{"compound": "Nb3B2", "space_group": "P4/mbm, tetragonal", "method": "HSE06 hybrid DFT", "DOS within ~0.2 eV of E_F [states/eV per atom]": 0.216}
{"compound": "SrNbO3", "space_group": "R-3c", "system": "(11-20) surface, 11.4 Å film", "method": "DFT-LDA", "DOS within ~0.2 eV of E_F [states/eV per atom]": 0.345}
{"compound": "Ti2C (dititanium carbide)", "space_group": "Pnma, orthorhombic", "system": "(100) surface, 9.9 Å slab", "method": "HSE06 hybrid DFT", "DOS within ~0.2 eV of E_F [states/eV per atom]": 0.635}
{"compound": "Ta2Mo", "space_group": "C2/m, monoclinic", "system": "(100) surface, 12.0 Å slab", "method": "DFT (PBEsol)", "remark": "doubtful", "DOS within ~0.2 eV of E_F [states/eV per atom]": 1.145}
{"compound": "Rh3Cu", "space_group": "R-3m, rhombohedral", "system": "(10-10) surface, 7.7 Å slab", "method": "BEEF-vdW", "DOS within ~0.2 eV of E_F [states/eV per atom]": 1.516}
{"compound": "Mg2Sc3Cu", "space_group": "P4/mmm, tetragonal", "system": "(110) surface, 9.2 Å slab", "method": "WC", "DOS within ~0.2 eV of E_F [states/eV per atom]": 1.246}
{"compound": "Ti2VFe", "space_group": "P4/mmm, tetragonal", "method": "HSE03", "DOS within ~0.2 eV of E_F [states/eV per atom]": 0.887, "⟨v_F⟩ [10⁵ m/s]": 3.763}
{"compound": "In3Cu2Co2Sb3", "space_group": "P3m1, trigonal", "system": "(11-20) surface, 4.1 Å slab", "method": "DFT-LDA", "DOS within ~0.2 eV of E_F [states/eV per atom]": 0.768}